DFT results

crystal  space group  theory  K0 [GPa]
pyrite-type osmium ditelluride  -  r2SCAN  140
Ti2SnO6  P-31m  r²SCAN+U+rVV10  226
Tc3Sb4  C2/m  r2SCAN  113
manganese phosphorus trisulfide  C2/m  r²SCAN+rVV10  32
NaLaSb  P63/mmc  r2SCAN  42
Ti3O  P-31c  r²SCAN+rVV10  170
Pr2BiVO8  I-4m2  r2SCAN  115
BeHgSi2P4  I-4  r2SCAN  92
Ca2Cu  Pnma  r²SCAN+rVV10  26
V5Au  P-3c1  r2SCAN  159
DyHf4N6  Cmcm  r2SCAN  230
CuMnCl3  R-3  r²SCAN+U+rVV10  31
Ni4TiGeO8  F-43m  r²SCAN+U  201
Ni4Cu5  P-3m1  r²SCAN+rVV10  195
Dy5SnSe4  I4/m  r²SCAN+rVV10  82
RbSmSe2  R-3m  r²SCAN+rVV10  40